Computed values

crystal & space group & case & functional & result \\
\hline
ordered Sn$_{0.4}$Ge$_{0.3}$Si$_{0.3}$ & #8 & - & GGA-PBEsol & DOS within ~0.4 eV of E$_{F}$ 0.173 states/eV per atom \\
Ca2Pt3NiSi4 & P-4m2 & neutral Pt vacancy (4-fold site), 30-atom cell, from the pure elements & r²SCAN & energy of formation 2.65 eV \\